DFT results

C_Ge in the film at the a-Ni$_{0.50}$Ge$_{0.50}$/Ge interface (sample 3, site 1, neighbors: 3 Ni, 2 Ge) by PET-MAD (a learned potential, unrelaxed) → E$_{seg}$ (bulk → site) 0.103 eV
Ar hopping along Si⁰-Si³⁺-O at a thick Si(001)/SiO2 interface, model F (entry 7: Si-Si 2.35 Å, Si-O-Si 131°) by HSE06 (VASP, on a learned potential's structure) → energy after the jump minus energy before -0.525 eV, migration energy barrier 0.0439 eV
selenium substituted for silicon at site 1 (next to 1 Ti and 4 Si) in atomic layer 2 of wide sample 1 of an amorphous Ti$_{0.50}$Si$_{0.50}$ contact on silicon by a tunnelling model on r2SCAN (VASP, relaxed) → log10 of the specific contact resistivity in Ω·cm² -9.34
oxygen chemisorbed on a one-atom-thick vanadium overlayer on rhodium on the (111) face of iridium at +1 percent strain by BEEF-vdW (VASP, free layers: 2, layers: 5, spin orbit: False) → adsorption energy ΔE_O at θ = 1/4 ML -5.59 eV, adsorbate-induced work function change at 1/4 ML 0.07 eV
Σ = 11 (113) CSL boundary in copper with O inserted in void 1 and C in place of the loosely packed Cu atom by LDA (SIESTA, on a learned potential's structure, single-ζ) → specific grain boundary resistance 1.059 fΩ m²
Ga for Si in plane 3 (site 1, with 4 Si as neighbours) at a contact of amorphous Ni0.50Si0.50 on Si, sample 3 by HSE06 (VASP, unrelaxed) → E$_{seg}$ (bulk → site) -0.098 eV, shift in the Schottky barrier for electrons 0.491 eV
gallium impurity occupying silicon site 2 in plane 4, surrounded by 4 Si, at an amorphous Co$_{0.50}$Si$_{0.50}$ contact on silicon (sample 2) by r²SCAN → added volume ΔV from the dopant -0.253 Å³, residual ΔE after dopant removal 0.00042 eV, residual volume change after dopant removal (absolute value) 0.030 Å³
O2 on Nb(110) at -2% strain, with oxygen at 1/2 ML by HSE06 (our DFT code, layers: 4) → activation barrier for dissociation of O$_{2}$ 0.07 eV, ΔE for dissociative adsorption of O$_{2}$ -8.27 eV, work function prior to adsorption of O$_{2}$ 5.08 eV
Si⁴⁺–O–Si⁴⁺ diffusion path of nitrogen across site 2 (Si–O–Si = 123°) in a-SiO$_{2}$ structure A by r2SCAN (CP2K, relaxed) → energy after the jump minus energy before -0.198 eV, migration energy barrier 0.119 eV
C-segregated Σ11(332) GB of Cu (2× cell, interstitial position 1) by r2SCAN (our DFT code, on a learned potential's structure, coarse mesh) → mean segregation energy ΔE$_{seg}$ per point defect -1.03 eV
O hopping along O-Si⁴⁺-O at a Si(001)/SiO2 interface, model A (around 20: Si-O-Si 144° and 132°) with charge +1 by PET-MAD (a learned potential) → energy after the jump minus energy before -0.0448 eV, migration energy barrier 0.783 eV
oxygen adlayer on a Pt(111) slab at +1% strain with the second metal layer replaced by Ir by BEEF-vdW (Quantum ESPRESSO) → adsorption energy ΔE_O at θ = 1/4 ML -1.02 eV, adsorption energy E$_{ads}$ of the O added between 1/4 and 1/2 ML -0.63 eV, adsorbate-induced work function change at 1/4 ML 0.50 eV, out-of-plane O vibration frequency at 1/4 monolayer 390 cm⁻¹
O hopping along P(for O)-Si⁴⁺-CH2(for O) in amorphous SiO2, model E (around 31: Si-O-Si 120° and 120°) by PET-MAD (a learned potential) → E$_{form}$ vs. the atom in crystalline Si -0.588 eV, migration energy barrier 3.06 eV
substitutional Ga on Si site 1 (3 Ge and 1 Si neighbours) in plane 1 of the a-Ti$_{0.50}$(Si,Ge)0.50/Si$_{0.5}$Ge$_{0.5}$ contact (wide sample 10) by r²SCAN → added volume ΔV from the dopant -0.273 Å³, residual ΔE after dopant removal 0.0015 eV, residual volume change after dopant removal (absolute value) 0.14 Å³
boron impurity occupying silicon site 1 in plane 3, surrounded by 4 Si, at an amorphous Ti$_{0.50}$Si$_{0.50}$ contact on silicon (sample 14) by r2SCAN (VASP, relaxed) → E$_{seg}$ (bulk → site) -0.401 eV, shift in the Schottky barrier for electrons 0.358 eV, added volume ΔV from the dopant -10.0 Å³
a Σ11(332) grain boundary in Mo with O in hole 2 and O in hole 3 and O for its roomy atom by r2SCAN (our DFT code, relaxing) → mean segregation energy ΔE$_{seg}$ per point defect -2.00 eV, excess volume 1.24 Å, specific grain boundary resistance 1.483 fΩ m²
Sb for Si in plane 4 (site 1, with 4 Si as neighbours) at a contact of amorphous Pt0.50Si0.50 on Si, sample 1 by a tunnelling model on r2SCAN (VASP, relaxed) → log10 of the specific contact resistivity in Ω·cm² -9.48
oxygen chemisorbed on a one-atom-thick rhenium overlayer on ruthenium on the (0001) face of osmium at +7 percent strain by BEEF-vdW (Quantum ESPRESSO) → adsorption energy ΔE_O at θ = 1/4 ML -3.81 eV, adsorption energy E$_{ads}$ of the O added between 1/4 and 1/2 ML -3.63 eV, O adsorption energy (θ = 1/2 → 1 ML) -3.22 eV
oxygen on Co(0001) by BEEF-vdW (VASP) → adsorption energy ΔE_O at θ = 1/4 ML -2.58 eV, adsorption energy E$_{ads}$ of the O added between 1/4 and 1/2 ML -1.56 eV, adsorbate-induced work function change at 1/4 ML 0.69 eV, out-of-plane O vibration frequency at 1/4 monolayer 494 cm⁻¹
Ru (10$\bar{1}$4) GB with a vacancy at the compressed site by LDA (SIESTA, on a learned potential's structure, single-ζ) → specific grain boundary resistance 0.5896 fΩ m²
substitutional arsenic impurity at the a-Ti$_{0.33}$(Si,Ge)0.67-on-Si$_{0.5}$Ge$_{0.5}$ contact (sample 3, atomic plane 1, Si site 1, first shell of 1 Ge and 3 Si) by HSE06+SOC → E$_{seg}$ (bulk → site) -0.893 eV, shift in the Schottky barrier for electrons -0.398 eV
gas-phase F$_{2}$(H$_{3}$C)Si–OSiF$_{3}$ by B3LYP-D4 (PySCF, basis: jun-cc-pV(Q+d)Z) → homolytic Si–O bond cleavage energy 6.315 eV, energy of reaction with the CF radical -0.917 eV
Sn-for-Si substitution in layer 1 of a-Ti$_{0.50}$Si$_{0.50}$/Si interface sample 23 (site 2, NN: 3 Ti + 3 Si) by r2SCAN (VASP, relaxed) → E$_{seg}$ (bulk → site) -0.227 eV, shift in the Schottky barrier for electrons 0.0526 eV, added volume ΔV from the dopant 7.82 Å³
carbon moving from the NH-substituted O site past Si⁴⁺ to O at the -3.5%-strained interface between Si(110) and SiO$_{2}$ (model A, Si–O–Si angles of 135° and 117° around site 17) by HSE06 (VASP, on relaxed structures) → E$_{form}$ vs. the atom in crystalline Si 3.28 eV, energy after the jump minus energy before 1.82 eV